Computed values

Task: estimate the r²SCAN result for an extra Ni atom in porous organosilicate dielectric (SiCOH) with 2 CH3 : 3 Si (charge state q = 0, arithmetic mean over cells) (remark: not checked against measurements; the glass is a bond-switching model; a saddle is unconfirmed).
Answer: energy barrier to migrate 10 Å from the most stable site 1.53 eV

Task: estimate the HSE06 on r²SCAN geometries result for a single Ag interstitial in silicon-rich amorphous SiN:H with 13% H content (charge state q = 0, arithmetic mean over cells) (remark: not checked against measurements; the glass is a bond-switching model; the guest binds to a flaw of the glass in some cells; a lower path may be missing).
Answer: energy barrier to migrate 10 Å from the most stable site 1.64 eV

Q: What does r²SCAN give for Ag_i in amorphous Si4O5N2 (charge state q = 0, arithmetic mean over cells) (remark: not checked against measurements; a learned potential made the glass; charge or spin leaves the guest in some cells)?
A: The energy barrier to migrate 10 Å from the most stable site is 1.93 eV.

Task: estimate the r²SCAN+rVV10 on r²SCAN geometries result for Ir_i in amorphous Na2Si2O5 (charge state q = 0, arithmetic mean over cells) (remark: not checked against measurements; a learned potential made the glass).
Answer: energy barrier to migrate 10 Å from the most stable site 2.64 eV

Task: estimate the r²SCAN+rVV10 on r²SCAN geometries result for low-density a-SiO2 with one extra Ni atom (charge state q = +1, arithmetic mean over cells) (remark: not checked against measurements; the glass is a bond-switching model).
Answer: energy barrier to migrate 10 Å from the most stable site 0.90 eV

Q: What does r²SCAN+rVV10 on r²SCAN geometries give for Mn_i in amorphous Si3N4 (charge state q = +1, arithmetic mean over cells) (remark: not checked against measurements; a learned potential made the glass; the guest binds to a flaw of the glass in some cells; a lower path may be missing)?
A: The energy barrier to migrate 10 Å from the most stable site is 3.55 eV.

Task: estimate the PBEsol on r²SCAN geometries result for an extra Rh atom in hydrogenated amorphous carbon (a-C:H) with 36% H (charge 0, mean over cells) (remark: not checked against measurements; the glass is a bond-switching model).
Answer: energy barrier to migrate 10 Å from the most stable site 2.73 eV

Q: What does r²SCAN+rVV10 on r²SCAN geometries give for Zn_i in amorphous Ga2O3 (charge state q = +2, arithmetic mean over cells) (remark: not checked against measurements; a learned potential made the glass)?
A: The energy barrier to migrate 10 Å from the most stable site is 2.67 eV.

Task: estimate the HSE06 on r²SCAN geometries result for Mo_i in amorphous Ta3N5 (charge state q = 0, arithmetic mean over cells) (remark: not checked against measurements; a learned potential made the glass; charge or spin leaves the guest in some cells; a saddle is unconfirmed).
Answer: energy barrier to migrate 10 Å from the most stable site 3.66 eV

Q: What does PBEsol on r²SCAN geometries give for an extra Ag atom in amorphous ZrSiO4 (charge +1, mean over cells) (remark: not checked against measurements; a learned potential made the glass)?
A: The energy barrier to migrate 10 Å from the most stable site is 1.33 eV.

Q: What does r²SCAN+rVV10 on r²SCAN geometries give for an excess Ir atom dissolved in OSG (SiCOH) with 1 methyl : 3 Si (charge state q = 0, arithmetic mean over cells) (remark: not checked against measurements; the glass is a bond-switching model; a lower path may be missing)?
A: The energy barrier to migrate 10 Å from the most stable site is 2.34 eV.

Q: What does HSE06 on r²SCAN geometries give for Co_i in amorphous Ta2O5 (charge state q = 0, arithmetic mean over cells) (remark: not checked against measurements; a learned potential made the glass; charge or spin leaves the guest in some cells; an electronic state is unsure)?
A: The energy barrier to migrate 10 Å from the most stable site is 0.93 eV.

Task: estimate the r²SCAN result for an extra Co atom in amorphous Zr2Al2O7 (charge 0, mean over cells) (remark: not checked against measurements; a learned potential made the glass; charge or spin leaves the guest in some cells; a lower path may be missing).
Answer: energy barrier to migrate 10 Å from the most stable site 1.91 eV

Task: estimate the PBEsol on r²SCAN geometries result for Al_i in amorphous La2Hf2O7 (charge state q = +3, arithmetic mean over cells) (remark: not checked against measurements; a learned potential made the glass; a lower path may be missing).
Answer: energy barrier to migrate 10 Å from the most stable site 2.72 eV

Q: What does r²SCAN give for an extra Co atom in amorphous Al3O3N (charge 0, mean over cells) (remark: not checked against measurements; a learned potential made the glass; a lower path may be missing; charge or spin leaves the guest in some cells; an electronic state is unsure)?
A: The energy barrier to migrate 10 Å from the most stable site is 1.96 eV.

Task: estimate the r²SCAN+rVV10 on r²SCAN geometries result for Ga_i in amorphous Y2O3 (charge state q = +3, arithmetic mean over cells) (remark: not checked against measurements; a learned potential made the glass).
Answer: energy barrier to migrate 10 Å from the most stable site 4.28 eV

Task: estimate the r²SCAN+rVV10 on r²SCAN geometries result for an interstitial La atom in a-SiOₓ (x = 1.75) (charge state q = +1, arithmetic mean over cells) (remark: not checked against measurements; the glass is a bond-switching model; a lower path may be missing).
Answer: energy barrier to migrate 10 Å from the most stable site 2.93 eV

Task: estimate the r²SCAN result for one Be interstitial in FSG (SiOF) with 7% F (charge state q = 0, arithmetic mean over cells) (remark: not checked against measurements; the glass is a bond-switching model; charge or spin leaves the guest in some cells; a lower path may be missing).
Answer: energy barrier to migrate 10 Å from the most stable site 3.66 eV

Q: What does PBEsol on r²SCAN geometries give for an extra Mn atom in organosilicate glass (SiCOH) with one methyl group to each Si (charge 0, mean over cells) (remark: not checked against measurements; the glass is a bond-switching model; an electronic state is unsure)?
A: The energy barrier to migrate 10 Å from the most stable site is 1.98 eV.

Task: estimate the PBEsol on r²SCAN geometries result for Zr_i in amorphous HfO2 (charge state q = +4, arithmetic mean over cells) (remark: not checked against measurements; a learned potential made the glass; a saddle is unconfirmed; a lower path may be missing).
Answer: energy barrier to migrate 10 Å from the most stable site 5.40 eV

Task: estimate the PBEsol on r²SCAN geometries result for interstitial Ca in amorphous SiOCN containing 11% H (charge state q = 0, arithmetic mean over cells) (remark: not checked against measurements; the glass is a bond-switching model).
Answer: energy barrier to migrate 10 Å from the most stable site 2.05 eV

Task: estimate the r²SCAN result for Li_i in amorphous GeS2 (charge state q = +1, arithmetic mean over cells) (remark: not checked against measurements; a learned potential made the glass; the guest binds to a flaw of the glass in some cells).
Answer: energy barrier to migrate 10 Å from the most stable site 0.38 eV

Q: What does HSE06 on r²SCAN geometries give for an extra W atom in amorphous HfO2 (charge +5, mean over cells) (remark: not checked against measurements; a learned potential made the glass; a saddle is unconfirmed; a lower path may be missing)?
A: The energy barrier to migrate 10 Å from the most stable site is 6.93 eV.

Q: What does PBEsol on r²SCAN geometries give for Ti_i in amorphous HfSiO4 (charge state q = 0, arithmetic mean over cells) (remark: not checked against measurements; a learned potential made the glass; charge or spin leaves the guest in some cells)?
A: The energy barrier to migrate 10 Å from the most stable site is 2.06 eV.